Formula	Symmetry	System	Theory	Remark	Substitution energy [eV]
MgZn2-type UNi₂	-	La-on-U substitution, 1 in 12	GGA-PBEsol	doubtful	0.4
V₂CdBr₆	-	Hf-on-vanadium substitution in a sheet, 1 in 10	GGA-PBEsol	-	-0.4
MgAu₂Ga	P6₃/mmc	In-on-Ga substitution, 1 in 8	optB86b-vdW	doubtful: it includes the strain energy of another functional's geometry	0.3
ThCr2Si2-type SrRh₂As₂	-	Pb-on-As substitution, 1 in 10	r²SCAN	-	1.2